First-principles data

formula	space group	theory	GH [GPa]	VRH Young's modulus [GPa]	elastic stiffness constant C11 [GPa]	elastic stiffness constant C12 [GPa]	elastic stiffness constant C13 [GPa]	elastic stiffness constant C33 [GPa]	lab value
ordered AgIn0.5Ga0.5O2	P-3m1, #164	SevenNet-0 (machine-learned potential)	28.32	78.63	157.5	82.89	75.04	314.3	-
beta-cristobalite silica	I-42d, #122	MACE-MPA-0 (machine-learned potential)	30.12	64.38	89.43	-40.70	14.05	86.52	SiO2 (amorphous, fused quartz): shear modulus = 31 GPa (293 K); SiO2 (amorphous, fused silica): Young's modulus = 72.4 GPa (298 K)
La2Mn3ZnSi4	P-4m2	SevenNet-l3i5 (machine-learned potential)	46.29	118.7	159.4	65.34	67.27	111.2	-
Mg2CdCo4O7	R3m, #160	MACE-MPA-0 (machine-learned potential)	39.07	106.5	194.8	101.6	87.79	225.5	-